1. rhombohedral Cd1 Mg1 Se2 (space group #160), -3.6% uniaxial strain along [0001]: DFT (r2SCAN) energy relative to the unstrained structure 6.980 meV/atom, axial stress under uniaxial loading (tensile positive) -2.129 GPa
2. B19 VPt, +0.8% uniaxial strain along [010]: MEAM (force field) energy relative to the unstrained structure 1.733 meV/atom, axial stress under uniaxial loading (tensile positive) 5.277 GPa
3. orthorhombic Al1 Ga2 N2 P1 (space group #44), +0.5% biaxial strain in the (100) plane: WC energy relative to the unstrained structure 0.619 meV/atom, mean in-plane normal stress in the tension-positive convention 1.495 GPa
4. tetragonal I4 In1 K3 (space group #139), +1% uniaxial strain along [100]: DFT (r2SCAN) energy relative to the unstrained structure 0.418 meV/atom, axial stress under uniaxial loading (tensile positive) 0.295 GPa
5. rhombohedral Cd1 In4 P4 Se1 (space group #160), +3.6% shear strain between [1-100] and [11-20]: SevenNet-0 (machine-learned potential) energy relative to the unstrained structure 2.898 meV/atom, shear stress σ_s 0.918 GPa
6. rutile HfO2 (space group #136), +2% biaxial strain in the (001) plane, other dimensions held: DFT (r2SCAN) energy relative to the unstrained structure 14.09 meV/atom, mean in-plane normal stress in the tension-positive convention 9.051 GPa
7. rhombohedral S2 Te1 (space group #166), -1% biaxial strain in the (0001) plane: rVV10 energy relative to the unstrained structure 1.627 meV/atom, mean in-plane normal stress in the tension-positive convention -1.029 GPa
8. rhombohedral Al2 P1 Sb1 (space group #160), +2.25% uniaxial strain along [0001]: vdW-DF2 energy relative to the unstrained structure 4.359 meV/atom, axial stress under uniaxial loading (tensile positive) 2.366 GPa
9. rhombohedral BaTiO3, +0.8% biaxial strain in the (11-20) plane: TPSS energy relative to the unstrained structure 1.005 meV/atom, mean in-plane normal stress in the tension-positive convention 2.144 GPa
10. monoclinic N6 Zn1 (space group #14), +1% biaxial strain in the (100) plane: r2SCAN+rVV10 energy relative to the unstrained structure 0.350 meV/atom, mean in-plane normal stress in the tension-positive convention 0.393 GPa
11. monoclinic Al1 In3 P3 Sb1 (space group #6), -1.2% uniaxial strain along [100]: r2SCAN+SOC energy relative to the unstrained structure 0.705 meV/atom, axial stress under uniaxial loading (tensile positive) -0.704 GPa
12. Ag2CdGeSe3Te (space group Cm), +1.6% biaxial strain in the (010) plane, other dimensions held: DFT (LDA) energy relative to the unstrained structure 5.231 meV/atom, mean in-plane normal stress in the tension-positive convention 1.982 GPa
13. monoclinic Ba1 Nb1 O6 Ta1 (space group #8), +1.5% uniaxial strain along [001], other dimensions held: DFT-PBEsol energy relative to the unstrained structure 1.393 meV/atom, axial stress under uniaxial loading (tensile positive) 1.866 GPa
14. 1T-HfS2 (space group #164), +3% shear strain between [1-100] and [11-20]: r2SCAN+rVV10 energy relative to the unstrained structure 3.901 meV/atom, shear stress σ_s 1.862 GPa
15. tetragonal In2 N4 Sc1 Y1 (space group #99), -3% uniaxial strain along [001], other dimensions held: DFT-PBEsol energy relative to the unstrained structure 12.43 meV/atom, axial stress under uniaxial loading (tensile positive) -11.06 GPa
16. Cu2Co2PtNi (space group P4/mmm), +0.5% biaxial strain in the (001) plane: EAM (force field) energy relative to the unstrained structure 0.212 meV/atom, mean in-plane normal stress in the tension-positive convention 0.581 GPa